DFT results

1. La3Au2 in I4/mmm, tetragonal: HISS calculated energy band gap 0.00 eV